Simulation summary

r²SCAN+rVV10 predicts that trigonal Sr₉Bi₃N₂ (P3̄m1) has a volume of 31.2 Å^3/atom.
r2SCAN gives orthorhombic PrCoAl₄ (Pmma) a reflection dip wavelength λ_dip of 400 nm and a reflectance at the local minimum of the reflection spectrum of 51 %.
r2SCAN gives C15 LaPt2 (Fd-3m) a shear elastic modulus of 63.8 GPa, an E-modulus of 168 GPa, a Poisson's ratio σ of 0.32, a calculated density of 14.7 g/cm^3, a bulk modulus B of 156 GPa and an elastic anisotropy index Aᵁ of 0.20.
r2SCAN gives tetragonal Sc₂MgRh₃ (P4/mmm) a volume of 15.9 Å^3/atom.